Computed values

Formula, Space group, System, Method, Mean atomic volume [A^3/atom]
YLiNCl, #160, -, PET-OMat-S+D3(BJ) (machine-learned potential), 15.8
TaPb2ScO6, #25, +1% axial strain in the [001] direction, DFT-PBE, 14.3